PBEsol gives a 2D sheet of ReWSe₄ a work function of 4.3 eV.

LDA gives a 2D sheet of SnSeTe a work function of 5.5 eV.

MS2 predicts that a 2D sheet of MoTaS₂Se₂ (remark: doubtful) has a work function of 6.0 eV.

LDA predicts that a 2D sheet of SnNbSe₄ (biaxial strain ε∥ = +3%) has a work function of 5.8 eV.

LDA gives a 2D sheet of tantalum disulphide (uniaxial strain εyy = -2.4%, y in-plane and ⊥ shortest lattice vector) a work function of 6.2 eV.

HSE06 predicts that a 2D sheet of MoNbS₄ has a work function of 6.3 eV.

rSCAN gives a 2D sheet of NbSeTe (remark: doubtful) a work function of 5.2 eV.